At the r2SCAN with spin–orbit coupling level, NaK2RbCl4 in Cmcm, No. 63 shows a VB spin splitting of 0.00 meV, a spin-splitting parameter α of the valence band of 0.00 eV Å, a conduction-band spin splitting Δc of 0.00 meV and a conduction-band spin-splitting coefficient α of 0.00 eV Å.
According to r2SCAN with spin–orbit coupling, LaTeI in Pmmn has a VB spin splitting of 0.00 meV, a spin-splitting parameter α of the valence band of 0.00 eV Å, a conduction-band spin splitting Δc of 0.00 meV and a conduction-band spin-splitting coefficient α of 0.00 eV Å.
At the r2SCAN with spin–orbit coupling level, TaAgK2S4 in Fddd, No. 70 shows a VB spin splitting of 0.00 meV, a spin-splitting parameter α of the valence band of 0.00 eV Å, a conduction-band spin splitting Δc of 0.00 meV and a conduction-band spin-splitting coefficient α of 0.00 eV Å.
According to r2SCAN with spin–orbit coupling, Hg2CdTe2S in Cmc21 has a VB spin splitting of 0.00 meV, a spin-splitting parameter α of the valence band of 0.09 eV Å, a conduction-band spin splitting Δc of 0.00 meV and a conduction-band spin-splitting coefficient α of 0.28 eV Å.